DFT results

Within r²SCAN, Y3Pt4Ga7 [C2/m] is found to have a colour CIELAB (L*) of 82, a colour CIELAB (a*) of -1, a colour CIELAB (b*) of 5 and a colour CIELAB (C*) of 5.